DFT results

InAuRh2 (space group P4/mmm), neutral gold-site vacancy (VAu), 32-site supercell
functional: mBEEF
density of states N(E) averaged over approximately EF ± 0.4 eV: 0.856 states/eV per atom